Calculated properties

In5Al3N4As4 (R3m) | r2SCAN | mean atomic volume: 19.4 A^3/atom